Simulation summary

## (2×1) reconstruction of clean Si(001), gain peak (mostly the Si-H stretch of SiH bonded to three Si) in the infrared difference spectrum (after less before, reacting groups only, field normal to the surface, 20 cm-1 line width) of the step SiH4(g) → SiH3* + H* (at neighbouring atoms of two dimers in one row (bare Si and bare Ge)), 2.4 nm² supercell
r²SCAN+rVV10 results
remark: not checked against measurements; the product may have lower forms
increase in infrared intensity per cell (equivalent single line of the same height): 11 km/mol

## θ_O = 0.5 ML on W(110), threefold hollow sites, (2×1), gain peak (mostly the rock of CH3 bonded to N) in the infrared difference spectrum (after less before, reacting groups only, field normal to the surface, 20 cm-1 line width) of the step SiMe3(NMe2) → SiMe3* + NMe2*, 1.1 nm² supercell
r²SCAN+rVV10 results
remark: not checked against measurements; the product may have lower forms
increase in infrared intensity per cell (equivalent single line of the same height): 2.4 km/mol

## α-cristobalite SiO2(101) with 4.9 single silanols per nm², gain peak (mostly the O-H stretch of weakly hydrogen-bonded OH bonded to Si; the lower in wavenumber of 2 such) in the infrared difference spectrum (after less before, reacting groups only, field normal to the surface, 20 cm-1 line width) of the step O-H* + MoCl5 → O-MoCl4* + HCl, 1.6 nm² cell
r²SCAN+rVV10 results
remark: not checked against measurements; the product may have lower forms
increase in infrared intensity per cell (equivalent single line of the same height): 150 km/mol

## bare Ru(0001), gain peak (mostly the C-C stretch of CH bonded to two C and Ru; the 3rd highest in wavenumber of 3 such) in the infrared difference spectrum (after less before, reacting groups only, field normal to the surface, 20 cm-1 line width) of the step RuCp2 → C10H9Ru* + H* (RuCp2 dissociates at a C-H bond of a ring), 1.0 nm² cell
r²SCAN+rVV10 results
remark: not checked against measurements; the product may have lower forms
increase in infrared intensity per cell (equivalent single line of the same height): 1.6 km/mol

## hydroxylated (-111) surface of monoclinic HfO2 with 2.3 terminal OH/nm² and 2.3 bridging OH/nm², gain peak (mostly the O-H stretch of hydrogen-bonded OH bonded to two Hf) in the infrared difference spectrum (after less before, reacting groups only, field normal to the surface, 20 cm-1 line width) of the step O-H* + SiH3(NSi2H6) → O-SiH3* + disilazane, 1.3 nm² supercell
r²SCAN+rVV10 results
remark: not checked against measurements; the product may have lower forms
increase in infrared intensity per cell (equivalent single line of the same height): 28 km/mol

## clean Ge(100)-p(2×2) with buckled dimers, gain peak (mostly the C-C stretch of CH3 bonded to C) in the infrared difference spectrum (after less before, reacting groups only, field normal to the surface, 20 cm-1 line width) of the step Hf(NEtMe)4 → Hf(NEtMe)3* + NEtMe*, 1.3 nm² supercell
r²SCAN+rVV10 results
remark: not checked against measurements; the product may have lower forms
increase in infrared intensity per cell (equivalent single line of the same height): 30 km/mol

## β-Si3N4(0001) with 6.0 NH2 and 6.0 NH per nm², gain peak (mostly the scissor of NH2 bonded to Hf) in the infrared difference spectrum (after less before, reacting groups only, field normal to the surface, 20 cm-1 line width) of the step N-Hf(NH2)(NEtMe)2* + NH3 → N-Hf(NH2)2(NEtMe)* + HNEtMe (earlier: Hf(NEtMe)4 binds at N-H and loses NEtMe as HNEtMe, then NH3 replaces the grafted group's NEtMe with NH2, releasing HNEtMe), 1.5 nm² cell
r²SCAN+rVV10 results
remark: not checked against measurements; the product may have lower forms
increase in infrared intensity per cell (equivalent single line of the same height): 21 km/mol

## amorphous InGaZnO4 with 6.9 OH per nm², gain peak (mostly the O-H stretch of hydrogen-bonded OH bonded to two Zn) in the infrared difference spectrum (after less before, reacting groups only, field normal to the surface, 20 cm-1 line width) of the step O-SiH3* + H2O → O-SiH2(OH)* + H2 (earlier: SiH3(NiPr2) binds at O-H and loses NiPr2 as HNiPr2), 1.2 nm² cell
r²SCAN+rVV10 results
remark: not checked against measurements; one small patch, and a learned potential made the glass; the product may have lower forms
increase in infrared intensity per cell (equivalent single line of the same height): 49 km/mol

## pristine AlN(10-10), gain peak (mostly the antisymmetric C-H stretch of CH3 bonded to N; the 2nd highest in wavenumber of 4 such) in the infrared difference spectrum (after less before, reacting groups only, field normal to the surface, 20 cm-1 line width) of the step Hf(NMe2)4 → Hf(NMe2)3* + NMe2*, 0.9 nm² supercell
r²SCAN+rVV10 results
remark: not checked against measurements; the product may have lower forms
increase in infrared intensity per cell (equivalent single line of the same height): 34 km/mol